Calculated properties

* rhombohedral Cu3HgS8(21-31) surface (R-3, #148): r²SCAN+rVV10 surface energy 0.56 J/m2